Calculated properties

DFT-PBE run on Cs3LuCl3Br3 (R3m), under an applied pressure of 1 GPa (remark: doubtful) finished: harmonic mean of the directional hole effective masses = 2.486 m0
DFT (LDA) run on LiBiBr4, freestanding sheet (remark: doubtful) finished: harmonic mean of the directional hole effective masses = 1.262 m0
PBE+D3 run on Cs2Au4CdS4 (Ibam) finished: harmonic mean of the directional hole effective masses = 2.460 m0
DFT-r2SCAN run on LiAg7O4 (R-3m) finished: harmonic mean of the directional hole effective masses = 0.542 m0
DFT-PBEsol run on CaMgS2 (P4/mmm) finished: harmonic mean of the directional hole effective masses = 0.443 m0
DFT-r2SCAN run on ordered Mg0.25Cd0.5Hg0.25Se (Cm) finished: harmonic mean of the directional hole effective masses = 0.328 m0
PBE+D3(BJ) run on ordered Ga0.2Al0.8P (Imm2), -0.5% axial strain in the [010] direction finished: harmonic mean of the directional hole effective masses = 0.324 m0
DFT (LDA) run on ordered Cd0.5Zn0.5S (Cm), +1% axial strain in the [001] direction finished: harmonic mean of the directional hole effective masses = 0.330 m0, strain energy = 0.492 meV/atom, σ_uniaxial (tensile > 0) = 0.744 GPa
SCAN run on TaVO5 (P21/m), under +6.75% shear between [100] and [010] (remark: doubtful) finished: harmonic mean of the directional hole effective masses = 2.511 m0
DFT-PBE run on Ca2ZrSnO6 (P4/mmm) (remark: doubtful) finished: harmonic mean of the directional hole effective masses = 1.450 m0
GLLB-SC run on Pb2SnS4 (Ama2) (remark: doubtful) finished: harmonic mean of the directional hole effective masses = 0.785 m0
revPBE run on ordered Mg0.25Cd0.5Zn0.25S (I-4) finished: harmonic mean of the directional hole effective masses = 0.444 m0
DFT-PBE run on ZrPtGe (F-43m) finished: harmonic mean of the directional hole effective masses = 0.374 m0, GH = 59.84 GPa, Young's modulus (Voigt–Reuss–Hill average) = 157.8 GPa, C11 = 203.4 GPa, C12 = 115.4 GPa, C44 = 73.47 GPa
r2SCAN+SOC run on BiTeCl (P63mc), +1.5% axial strain in the [0001] direction finished: harmonic mean of the directional hole effective masses = 0.479 m0
mBJ run on ZrO2 (P42/nmc), -3.6% biaxial strain in the (110) plane (remark: doubtful) finished: harmonic mean of the directional hole effective masses = 1.281 m0
GLLB-SC run on trigonal Se (P3121), +1% axial strain in the [11-20] direction (remark: doubtful) finished: harmonic mean of the directional hole effective masses = 0.408 m0; vs expt.: unstrained Se (trigonal, P3121): hole mass 1.4 m_e (density-of-states)